With r²SCAN+rVV10, we obtain for orthorhombic AlCl8Re [No. 63] a mean Bader charge (Al) of 2.45 e, a mean Bader charge (Re) of 1.94 e and a mean Bader charge (Cl) of -0.55 e. With r²SCAN shifted to the HSE06 gap, we obtain for rhombohedral Ag2CsF6Tl [No. 146] a refractive index at 589 nm (across c) of 1.69 and a refractive index at 589 nm (along c) of 1.67.